Calculated properties

1. Mg3PdZn [C2/m], (110) surface, 8.7 Å film: MS-B86bl (remark: doubtful: it includes the strain energy of another functional's geometry) specific surface energy 0.90 J/m^2
2. SnCuScS3 [Cmc21, no. 36], neutral vacancy on the Sn sublattice (VSn), 36-atom cell, from the pure elements: r2SCAN+D3(BJ)-ATM+SOC (remark: doubtful: it includes the strain energy of another functional's geometry) ΔE_f 1.21 eV
3. In2Se (diindium selenide) [Cmcm, no. 63]: DFT-r2SCAN cell length a 4.122 Å, unit-cell edge length b 12.82 Å, lattice parameter c 6.093 Å, mass density 6.366 g/cm3, average nearest-neighbor distance 2.885 Å, minimum distance between any two atoms 2.870 Å [measured: In2Se (phase not stated): density 6.17 g/cm³]
4. Ta3Ti3Ge4 [C2, no. 5]: DFT-r2SCAN cell length a 9.564 Å, unit-cell edge length b 9.639 Å, lattice parameter c 3.497 Å